Computed values

When the reaction F* + RuO4 → RuO4F* (bound by one of its O in the place of that F) on a-Si3N4 with 4.3 F/nm² and 4.3 NH/nm² (lateral cell area 1.16 nm², under 10 Pa of gas) is calculated with transition-state theory on r2SCAN+rVV10 (remark: this method missed its lab check on sticking probabilities; a higher saddle may lie on the way; its edge-sharing tetrahedra may be unusually reactive; one patch of a glass that a learned potential made; the product can fall back, so it assumes a further step that takes 1 s; the slab has a lower form; with estimated vibrations), the log10(net TOF / s⁻¹) at 150 °C, without competing reactions is -23.8, the log10(net TOF / s⁻¹) at 250 °C, without competing reactions is -21.8, the log10(net TOF / s⁻¹) at 350 °C, without competing reactions is -20.4 and the log10(net TOF / s⁻¹) at 450 °C, without competing reactions is -19.4.
We ran DFT-r2SCAN on a V_In-V_O pair in InGaZnO4 (IGZO) (space group P2/m, #10) (in the cation-ordered cell, at the In site with 6 O nearest neighbours (average bond 2.19 Å) and the O site with 3 In and 1 Zn nearest neighbours (average bond 2.12 Å), spin moment 1 μB for charge 0 and 0 μB for charge -1) (remark: from an extrapolated curve; such barriers missed their lab check, and real ones can be far lower) and found that its Marcus electron-capture barrier, q = 0 is 0.42 eV, its classical thermal barrier for hole capture from the 1D configuration-coordinate model, starting charge state -1 is 0.02 eV and its Marcus-theory energy barrier to hole capture, initial charge -1 is 0.02 eV.
When SiO2 (space group P3121) (α-quartz structure, in shear on (10-11) along [-12-10], other stresses relaxed) is calculated with DFT-r2SCAN (remark: the indices depend on the axes' setting, which may be turned 180° about c from the usual one), the τ_true(γ = 1.4%) is 0.82 GPa, the τ_true(γ = 3.5%) is 2.02 GPa, the τ_true(γ = 7%) is 4.02 GPa, the τ_true(γ = 10.5%) is 5.98 GPa, the τ_true(γ = 14%) is 7.93 GPa and the τ_true(γ = 17.5%) is 9.92 GPa.
We ran optB88-vdW//r2SCAN+rVV10 on bis(ethylcyclopentadienyl)ruthenium adsorbed on a full inhibitor layer of butylphosphonic acid (bound by BuPO3H2 + OH* → PC4H10O3* + H2O; 4.5 per nm²), less one molecule per cell, on hydroxylated monoclinic ZrO2(-111), with 4.5 bridging OH per nm² (1.33 nm² cell) (remark: not checked against measurements; the reference layer relaxed to a lower form) and found that its non-dissociative adsorption energy (negative if bound) is -1.29 eV.
When the reaction Ir(EtCp)* → Ir(cyclo[C(CHCH3)CHCHCHCH])* + H* on Ir(111) is calculated with rev-vdW-DF2, the TS C···H distance (bond cleavage) is 1.87 Å, the imaginary frequency of the transition state (magnitude, rigid slab) is 169 cm^-1, the q_Bader(ads) at the TS is 0.28 e and the ΔZPE‡ (forward) is -0.17 eV.
We ran HSE06 on r2SCAN geometries on the P63mc phase of ZnO incorporating 2.6×10²¹ Hf atoms per cm³ in place of 6.25% of its Zn atoms (periodically doped with neutral impurities, r2SCAN cell parameters from before doping, excluding SOC) (remark: not checked against measurements) and found that its Fermi energy referenced to the CBM (RBA, dopant-free host, same electron density) is 2.430 eV and its N(EF) of the undoped host with rigid bands filled to the same electron concentration is 4.8e+21 per eV per cm³.
When the bond-breaking step that turns adsorbed CH3CHCH into adsorbed CH3CCH plus hydrogen adatom on N/Ti-terminated TiN(100) is calculated with harmonic transition-state theory on r2SCAN+rVV10//rev-vdW-DF2 (remark: the same calculation in rev-vdW-DF2 missed its lab check on barriers), the log10(k1/s⁻¹), forward step, T = 200 °C is -3.9, the log10(k1/s⁻¹), forward step, T = 300 °C is -1.1, the log10(k1/s⁻¹), forward step, T = 400 °C is 1.0 and the log10 of the backward rate constant in site⁻¹ s⁻¹ at 300 °C and unit coverages is 10.3.
When germanium dangling bond with two Ge neighbors and one O neighbor, near the interface between Ge(001) and Al2O3 (0.3 Å into the Ge from interface 2, the lower (001) face of Ge against Al2O3, total charge +1, reaction: Ge-H + H on an anion → bare Ge + H2) is calculated with HISS (remark: one path at one site in one model; not checked against measurements), the E_rel of the initial state (ref. neutral DB alone, H2(g) and one hole at the Ge VB edge) is -1.45 eV and the energy of the activated complex (ref. neutral DB alone, H2(g) and one hole at the Ge VB edge) is 0.09 eV.